{"compound": "α-AlF3(11-20)", "system": "reaction Al* + 3 F* + Ga(NMe2)3(g) → Al vacancy + AlF2(NMe2)(g) + GaF(NMe2)2(g) at a top Al atom (originally bonded to 5 F), 1.39 nm² cell", "method": "HSE06-D3(BJ)//r2SCAN+rVV10", "remark": "r2SCAN+rVV10 missed its lab check on which materials etch", "energy change of the overall reaction per etched atom [eV]": 4.06}
{"compound": "fluorinated m-HfO2(-111) with 18.3 F/nm²", "system": "reaction Hf* + 4 F* + HCOOH(g) → Hf vacancy + HfF3(HCOO)(g) + HF(g) at a top Hf atom (originally bonded to already come out onto the surface, 6.3 Å from its site, and has 6 F), on a reconstructed surface, cell area 1.31 nm²", "method": "ωB97M-V//r2SCAN+rVV10", "remark": "r2SCAN+rVV10 missed its lab check on which materials etch; the surface has many rebuilt forms, and lower ones may exist; the surface is metastable, as it has a lower form", "energy change of the overall reaction per etched atom [eV]": 3.10}